Crystal  Symmetry  Case  measured  Theory  Remark  Result
CoPt2NiSi2  R3m  pressurized to 12 GPa  -  WC  -  DOS within ~0.2 eV of E_F 0.617 states/eV per atom
K3NbO8  I-42m  on the lattice of Rb3NbO8  -  vdW-DF-cx  -  electron effective mass 2.31 m_0
Ru4Pt2NiAl7  P4mm  -  -  r²SCAN  -  calculated electronic band gap 0.00 eV
defect chalcopyrite HgGa2S4  -  uniaxial strain ∥ [001]: -1%  unstrained HgGa2S4 (CdGa2S4 type, I-4): a = 5.511, c = 10.239 Å; unstrained HgGa2S4 (I-4): density = 4.95 g/cm³ (direct experimental density, not x-ray)  GGA-PBEsol  -  lattice parameter a 5.533 Å; lattice constant c 10.13 Å; crystallographic density D_x 5.015 g/cc; mean NN distance 2.321 Å; shortest Ga nearest-neighbour distance 2.285 Å; longest center-to-vertex distance in the Ga coordination polyhedron 2.286 Å
Ba2NiMoSe6  Fm-3m  -  -  WC  -  DOS within ~0.2 eV of E_F 0.822 states/eV per atom; spin polarisation near the Fermi level 19.45 %
Sr3ZnV2O9  P-3m1  -  -  r²SCAN  -  magnetization M 0.00 μB per atom
ordered Ga0.8Al0.2As  Imm2  -  -  GFN1-xTB (tight binding)  -  bulk modulus K 54 GPa
MnBi2Se2Te2  R3m  -1% biaxial strain in the (0001) plane  -  GGA-PBE  -  maximum atom-resolved spin moment 4.337 Bohr magnetons
AuGa3  Amm2  -  -  PET-OMAD-S (machine-learned potential)  doubtful: it relaxed to a cell whose proportions differ from the given one's by over 8%  atomic volume 17.7 Å3/atom
PtNiGe2  Pmn21  +1% biaxial strain in the (001) plane  -  PET-OMat-S (machine-learned potential)  -  strain energy 1.543 meV per atom; mean in-plane stress (negative in compression) 1.556 GPa
CdZnSnO4  Pmc21  pressurized to 4 GPa  -  HSE06@PBE  -  calculated electronic band gap 2.28 eV
ordered NbS1.5Se0.5  -  free-standing 2D crystal  -  HSE  doubtful: this k-mesh is coarse for a metal  work function 6.16 eV